compound & space group & case & functional & remark & result \\
\hline
rhombohedral N$_2$Zr$_3$ & R3m & (11$\bar{2}$0) surface, film thickness 6.4 Å & HSE06 & - & density of states within about 0.2 eV of the Fermi level 0.599 states/eV per atom \\
monoclinic C$_5$FTi$_6$ & C2/m & neutral C vacancy defect (VC) (site 3 of 3), relative to the pure elements, supercell of 36 atoms & PBEsol & - & formation energy 1.61 eV \\
Hf3RhCo2 & P4/mmm & - & HSE06 & doubtful: it includes the strain energy of another functional's geometry & formation energy -0.72 eV/atom \\
trigonal Br$_6$MgRbSb & P312 & Cl at the Br position (ClBr), with 16.7% chlorine & HSE06 & - & lattice constant a 7.092 Å; lattice constant c 7.654 Å; mean distance from the doped site to its 2 nearest neighbours 2.596 Å; change in volume per atom -2.703 % \\
η-AuSn4 & Ccce & (010) surface, 5.9 Å film & vdW-DF-C09 & doubtful: it includes the strain energy of another functional's geometry & surface energy 0.65 J/m2 \\
YFBr2 & - & sheet & PBEsol & - & ionization energy 7.41 eV \\
Mg2Ga2S2Se3 & - & Cl substituting for S in a sheet, 12.5% Cl & r2SCAN+D3(BJ) & - & calculated widest gap near the Fermi level 1.079 eV; calculated gap between filled and empty levels 0.000 eV \\
orthorhombic Ga$_2$O$_4$Sn & Ama2 & neutral interstitial He atom (He$_{i}$), calculated in a cell of 42 atoms & r2SCAN+D3(BJ)-ATM & - & calculated widest gap near the Fermi level 3.408 eV; calculated gap between filled and empty levels 3.408 eV \\
orthorhombic Bi$_4$O$_4$Se$_3$ & Amm2 & - & SCAN+rVV10 & - & mean electron effective mass 0.42 m_e \\
rhombohedral Ag$_2$AuSr & R3m & - & LDA & - & lowest optical phonon at the zone centre (negative if imaginary) 57.76 cm⁻¹ \\
VMn2As & Fm-3m & P substituting for As, 1 in 8 & r2SCAN & - & substitution energy -0.99 eV \\
purple plague (Al$_2$Au) & Fm$\bar{3}$m & Zn at the Al position (ZnAl), 1 in every 16 substituted & LDA & - & density of states within about 0.4 eV of the Fermi level 0.299 states/eV per atom \\